First-principles data

[DFT (r2SCAN)] non-crystalline InGaZnO₄ formed by cooling at 270 kelvin per picosecond, In atom (bonded to 6 O; 2.59 Å from the defect) at interstitial H (charge -1; as a hydroxyl; nearest metals In at 2.6 Å, In at 2.7 Å, Ga at 2.8 Å, In at 2.8 Å and In at 3.0 Å) (remark: such values missed their lab check, which had only other elements; a learned potential made the glass; metals trap two of the electrons, and in HSE06 such forms are almost never as stable as charge +1; includes a lasting rearrangement of the glass): ¹¹⁵In NQCC (C_Q) = -183 MHz, quadrupolar asymmetry = 0.17
[LAK on r2SCAN geometries] amorphous 4:2:3 indium-gallium-zinc oxide, In atom (bonded to 5 O at 2.09 to 2.35 Å), quenched sample no. 2, free of defects (remark: such values missed their lab check, which had only other elements; a learned potential made the glass): ¹¹⁵In NQCC (C_Q) = -174 MHz
[HSE06 on r2SCAN geometries] amorphous 10:1:1 indium-gallium-zinc oxide, In atom (bonded to 5 O; 3.93 Å from the defect) at an O vacancy (charge +2; the missing O was bonded to 3 In and 1 Zn; nearest metals Zn at 2.3 Å, In at 2.3 Å, In at 2.4 Å, In at 2.7 Å and Zn at 3.1 Å) (remark: such values missed their lab check, which had only other elements; a learned potential made the glass): ¹¹⁵In NQCC (C_Q) = -380 MHz
[r2SCAN with semicore states] amorphous 3:1:1 indium-gallium-zinc oxide, In atom (bonded to 6 O at 2.08 to 2.35 Å), quenched sample no. 4, free of defects (remark: such values missed their lab check, which had only other elements; a learned potential made the glass; the sign means little, as η is near 1): ¹¹⁵In NQCC (C_Q) = 208 MHz